Compound	Symmetry	Theory	Result
K<sub>6</sub>YbBr<sub>8</sub>	Fm-3m	r2SCAN+rVV10	calculated energy gap 0.56 eV
Na<sub>2</sub>GeOsO<sub>6</sub>	P1	r2SCAN meta-GGA	4s-projected electron count per Ge site in the occupied bands 0.6; occupied Ge 4s band centre relative to the VBM -8.11 eV; 4p-projected electron count per Ge site in the occupied bands 0.9; occupied Ge 4p band centre relative to the VBM -5.65 eV; 5d-projected electron count per Os site in the occupied bands 5.0; occupied Os 5d band centre relative to the VBM -5.19 eV
CuInHfTe<sub>2</sub>S	Cmcm	r2SCAN shifted to the HSE06 gap	calculated optical absorption onset relative to E<sub>g</sub> 0.21 eV; direct absorption edge (α = 10 μm⁻¹) 0.96 eV; α<sub>dir</sub>(589 nm) 26 per μm; ideal solar cell efficiency η (thickness L = 0.5 μm, direct absorption) 18.0 %
Ir<sub>11</sub>Zn<sub>6</sub>B<sub>6</sub>	Pmmm	r2SCAN meta-GGA	ρλ product along the least favorable axis 39.8 ×10⁻¹⁶ Ω m²
BaCuScTeS<sub>2</sub>	Cmcm	r2SCAN+rVV10	electric field gradient V<sub>zz</sub> at Ba 3.78 ×10²¹ V/m²; η<sub>Q</sub>(Ba) 0.46; abs(C<sub>Q</sub>) for Ba 21.6 MHz; frequency of the uppermost Ba NQR line 11.2 MHz; electric field gradient V<sub>zz</sub> at Cu 2.39 ×10²¹ V/m²; η<sub>Q</sub>(Cu) 0.54
FrOsCl6	C2/c	r2SCAN+rVV10	absolute value of the spin moment μ<sub>S</sub> at the Os site (SOC included) 1.56 μ_B
Ta<sub>5</sub>Ru<sub>6</sub>Rh	Immm	r2SCAN meta-GGA	volume-specific absorption cross-section σ<sub>abs</sub>/V of a small sphere in H₂O (400–700 nm) 6.4 μm²/μm³; volume-specific absorption cross-section σ<sub>abs</sub>/V of a small sphere in H₂O (700–1350 nm) 3.2 μm²/μm³
CaLaPt<sub>2</sub>Ga<sub>2</sub>	P-3m1	r2SCAN meta-GGA	lightness in the CIE L*a*b* color space 75; CIE a* 1; color parameter b* 11; C*<sub>ab</sub> 11